DFT results

Crystal	Space group	System	Functional	Remark	Result
In3Al5O12	Ia-3d	(100) surface, ending in half a plane of InAl over 2 O	r²SCAN	-	mean surface energy γ 1.64 J/m²; height of occupied surface states above the valence-band maximum (VBM) 1.39 eV; bulk CBM minus lowest unoccupied surface-state energy 0.29 eV; isotropic part of the mean tensile surface stress 1.7 N/m
rocksalt calcium sulfide	-	Cl-on-S substitution	HSE06	-	trap level E_t − E_v (+/0) 3.37 eV; trap depth E_c − E_t (+/0) 0.05 eV
Ca4PtO6	R-3c	(01-12) surface, ending in half a plane of Ca over O, O, Ca and PtO	r²SCAN	-	E_surf 1.47 J/m²
L10 NiCu	P4/mmm	(101) surface, ending in NiCu over NiCu	r²SCAN	-	site-projected magnetic moment of the outermost Ni atoms 0.72 μB
PrZn₁₁ intermetallic	I4₁/amd	neutral Pr vacancy, Pr-rich conditions	r²SCAN	-	formation energy before geometry optimization 3.52 eV
antifluorite potassium hexachloropalladate(IV)	-	neutral Cl vacancy, Cl-rich conditions	r²SCAN	-	formation energy 1.11 eV
copper germanide Cu₈Ge	I4/mmm	neutral Ge vacancy, Ge-rich conditions	r²SCAN	-	formation energy 0.90 eV
Ge1 Mg2 N4 Sn1	Pmn2₁	Mg antisite on the Sn site, in equilibrium with the host's decomposition products	r2SCAN with HSE06 band edges	-	energy of formation for net charge +1 with the electron chemical potential at the VBM 3.47 eV; energy of formation for net charge -1 with the electron chemical potential at the VBM 4.03 eV; energy of formation for net charge -2 with the electron chemical potential at the VBM 5.63 eV
ScCrN2	R-3m	(10-11) surface, ending in half a plane of Cr over N	r²SCAN	-	height of occupied surface states above the valence-band maximum (VBM) 0.21 eV; bulk CBM minus lowest unoccupied surface-state energy 0.35 eV; mean tensile surface stress (τ_11 + τ_22)/2 -0.5 N/m
Br4 I3 Ta3 Te1	P3m1	-	r2SCAN+rVV10	-	calculated bandgap in the monolayer limit 1.01 eV; calculated minimum direct band gap of the monolayer 1.02 eV; calculated monolayer band gap with spin-orbit coupling 0.99 eV
Lu1.5Bi0.5Ru2O7	Fd-3m	random alloy	HSE06	-	calculated E_gap 1.39 eV
Fe1 O7 P2 Sr1 (011)	P2₁/c	Sr termination above half a plane of O, Fe and O, from the bulk band edges	HSE06	-	ionisation energy 4.64 eV
HfTiO4	I41/a	-	r2SCAN with HSE06 band edges	only lower bounds	n-type doping limit below the CBM 0.44 eV
magnesium gallium sulfide Mg₃Ga₂S₆	R3	(112̄0) surface, MgS₂ termination above 2 Mg, from the bulk band edges	r²SCAN	-	ionisation energy 6.13 eV
diamond cubic silicon	-	B on a lattice site, at the allowed chemical potentials that minimize its formation energy	r2SCAN with HSE06 band edges	-	energy of formation for net charge 0 with the electron chemical potential at the VBM 1.32 eV; energy of formation for net charge -1 with the electron chemical potential at the VBM 1.38 eV
CsMgBr3	P63/mmc	(10-10) surface, ending in CsBr over 2 Br	r2SCAN+rVV10	-	E_surf 0.19 J/m²
tantalum telluride TaTe₅	Cmcm	-	r2SCAN+rVV10	-	strain ε of the layer when freed from the bulk 0.3 %; bulk layer spacing d 7.14 Å; shortest interatomic distance between layers 4.11 Å
beta-silicon nitride	-	Ti-on-Si substitution complexed with a N vacancy	HSE06	shallow levels aren't counted	most positive stable charge state 3 e; minimum stable defect charge q -3 e
Pr₂O₂Te (praseodymium oxytelluride)	I4/mmm	Te vacancy, at the allowed chemical potentials that minimize its formation energy	r2SCAN with HSE06 band edges	further charges may be stable	energy of formation for net charge +2 with the electron chemical potential at the VBM -3.38 eV; energy of formation for net charge +1 with the electron chemical potential at the VBM -1.72 eV; energy of formation for net charge 0 with the electron chemical potential at the VBM 0.38 eV
Ba1 Ge4 Rh2 S6 (100)	Pbca	S termination above Ge, from the bulk band edges	HSE06	-	EA 3.51 eV
CuInSiS4	I-4	(110) surface, ending in S over CuIn, from the bulk band edges	HSE06	-	EA 4.40 eV
Cr₂GaC (chromium gallium carbide)	P6₃/mmc	(101̄0) surface, Ga (out of Cr₂Ga) termination above 2 Cr (out of Cr₂Ga) and 2 C	r²SCAN	-	site-projected magnetic moment of the outermost Cr atoms 2.29 μB
cobalt tantalum sulfide Co₂Ta₉S₆	P6̄2m	isolated Ga impurity	r²SCAN	it replaces Co	E_sol at the solubility limit 0.28 eV; relaxation volume ΔV_rel 2.4 Å³ per solute atom
chalcopyrite magnesium silicon arsenide	-	Al-on-Si substitution	r2SCAN with HSE06 band edges	further charges may be stable	trap level E_t − E_v (0/-) 0.13 eV; trap depth E_c − E_t (0/-) 1.68 eV
Mg1 O10 P2 Ti2	P2₁/c	Ti interstitial	r2SCAN with HSE06 band edges	further charges may be stable	trap level E_t − E_v (4+/3+) 1.90 eV; trap depth E_c − E_t (4+/3+) 3.17 eV; trap level E_t − E_v (3+/2+) 2.45 eV; trap depth E_c − E_t (3+/2+) 2.62 eV
CaCu intermetallic	P2₁/m	(001) surface, Ca termination above Cu	r²SCAN	-	workfunction 2.51 eV
europium aluminum arsenide Eu₃Al₂As₄	C2/c	(110) surface, AlAs termination above Eu	r2SCAN+rVV10	-	E_surf 0.93 J/m²
barium titanium oxide Ba₄Ti₃O₁₀	Fmm2	Ta-on-Ti substitution, 4a position (0, 0, 0.49), optimal growth conditions for forming this defect	r2SCAN with HSE06 band edges	further charges may be stable	energy of formation for net charge +1 with the electron chemical potential at the VBM -3.41 eV
D88 Zr₅Si₃	-	neutral Zr vacancy, Wyckoff position 4d (1/3, 2/3, 0), Zr-rich conditions	r²SCAN	-	formation energy 2.87 eV
PaP2	P4/nmm	(101) surface, ending in P over P and Pa	r²SCAN	-	workfunction 4.69 eV
Ni₅Zn₂Al intermetallic	I4/mmm	(101) surface, half a plane of Zn termination above Ni and Ni and, on the other side, half a plane of Zn termination above Ni and Al	r²SCAN	-	mean surface energy γ 2.27 J/m²; isotropic part of the mean tensile surface stress 1.4 N/m
Cd4Te3Se	Pmm2	(010) surface, ending in CdTe over CdTe and CdTe, from the bulk band edges	r2SCAN+rVV10	-	EA 4.53 eV